DFT results

amorphous HfO₂ film surface with an areal OH density of 6.7/nm², reaction [C4H9S]* + Hf(NMe2)4 → NMe2* + [C4H9S]Hf(NMe2)3 (Hf(NMe2)4 = tetrakis(dimethylamido)hafnium) at a full inhibitor layer of butanethiol (bound by BuSH + OH* → C4H9S* + H2O; 3.3 per nm²), 1.19 nm² cell by ωB97M-V//r2SCAN+rVV10 (remark: not checked against measurements; from a constrained structure, not a true saddle; one patch of a glass that a learned potential made) → ΔE‡ relative to the separated reactants -0.26 eV, barrier height measured from the adsorbed state 0.71 eV
amorphous SiO₂ film surface with an areal OH density of 4.1/nm², reaction O-H* + Mo(cht)(CO)3 → O-Mo(CO)3(cht·H)* (Mo(cht)(CO)3 = tricarbonyl(cycloheptatriene)molybdenum) at a full inhibitor layer of bis(dimethylamino)dimethylsilane (bound by SiMe2(NMe2)2 + H* → SiC4H12N* + C2H7N; 2.1 per nm²), less one molecule per cell,, 1.45 nm² cell by ωB97M-V//r2SCAN+rVV10 (remark: not checked against measurements; a lower path may exist; one patch of a glass that a learned potential made; the reference layer relaxed to a lower form; the slab has a lower form) → ΔE‡ relative to the separated reactants 0.70 eV, barrier height measured from the adsorbed state 1.59 eV, change in transition-state energy on inhibition, inhibited minus uninhibited, most favourable site on each surface 0.67 eV
clean W(110) surface, reaction Hf(NMe2)4 → C8H23HfN4* + H* (by C-H scission; Hf(NMe2)4 = tetrakis(dimethylamido)hafnium) at a full inhibitor layer of 1-hexyne (bound by BuCCH → C6H9* + ½ H2; 5.4 per nm²), 1.48 nm² cell by r2SCAN+rVV10 (remark: not checked against measurements; from a constrained structure, not a true saddle) → ΔE‡ relative to the separated reactants 4.02 eV, barrier height measured from the adsorbed state 4.69 eV, change in transition-state energy on inhibition, inhibited minus uninhibited, most favourable site on each surface 7.64 eV
amorphous Al₂O₃ film surface with an areal OH density of 7.2/nm², reaction O-H* + MoOCl4 → O-MoOCl3* + HCl at a full inhibitor layer of ethanol (bound by EtOH + OH* → C2H5O* + H2O; 5.4 per nm²), 1.11 nm² cell by rev-vdW-DF2//r2SCAN+rVV10 (remark: not checked against measurements; an unconfirmed saddle; one patch of a glass that a learned potential made; the slab has a lower form) → ΔE‡ relative to the separated reactants 0.19 eV, barrier height measured from the adsorbed state 0.68 eV, change in transition-state energy on inhibition, inhibited minus uninhibited, most favourable site on each surface 1.18 eV
bare Mo(110), reaction SiH3(NiPr2) → SiH3* + NiPr2* (SiH3(NiPr2) = (diisopropylamino)silane) at a full inhibitor layer of aniline (bound by aniline → C6H6N* + ½ H2; 2.6 per nm²), 1.54 nm² cell by optB88-vdW//r2SCAN+rVV10 (remark: not checked against measurements; from a constrained structure, not a true saddle; the inhibitors move aside, over an unknown barrier) → ΔE‡ relative to the separated reactants 4.31 eV, barrier height measured from the adsorbed state 5.04 eV, change in transition-state energy on inhibition, inhibited minus uninhibited, most favourable site on each surface 6.53 eV
clean Cu(111) surface, reaction C4H10N* + H2O → BuNH2 + OH* at a full inhibitor layer of butylamine (bound by BuNH2 → C4H10N* + ½ H2; 6.1 per nm²), 1.48 nm² cell by rev-vdW-DF2//r2SCAN+rVV10 (remark: r2SCAN+rVV10 missed its lab check on layers' densities and losses; an unconfirmed saddle) → ΔE‡ relative to the separated reactants 0.36 eV, largest barrier from any local minimum along the path 0.01 eV
NH₂/NH-terminated amorphous Si₃N₄ (4.3 NH₂/nm², 4.3 NH/nm²), reaction Mo(MeCp)(CO)2(NO) → Mo(MeCp)(CO)(NO)* + CO (Mo(MeCp)(CO)2(NO) = dicarbonyl(methylcyclopentadienyl)(nitrosyl)molybdenum) at a full inhibitor layer of acetic acid (bound by AcOH + NH2* → C2H3O2* + NH3; 4.3 per nm²), 1.16 nm² cell by rev-vdW-DF2//r2SCAN+rVV10 (remark: not checked against measurements; an unconfirmed saddle; its edge-sharing tetrahedra may be unusually reactive; one patch of a glass that a learned potential made; the slab has a lower form) → ΔE‡ relative to the separated reactants 2.02 eV, barrier height measured from the adsorbed state 2.77 eV, change in transition-state energy on inhibition, inhibited minus uninhibited, most favourable site on each surface 1.49 eV
clean Ru(0001) surface, reaction Ru(chd)(CO)3 → Ru(chd)(CO)2* + CO* (Ru(chd)(CO)3 = tricarbonyl(1,3-cyclohexadiene)ruthenium) at a full inhibitor layer of aniline (bound by aniline → C6H6N* + ½ H2; 1.9 per nm²), 1.57 nm² cell by optB88-vdW//r2SCAN+rVV10 (remark: not checked against measurements; from a constrained structure, not a true saddle) → ΔE‡ relative to the separated reactants -3.33 eV, change in transition-state energy on inhibition, inhibited minus uninhibited, most favourable site on each surface -0.10 eV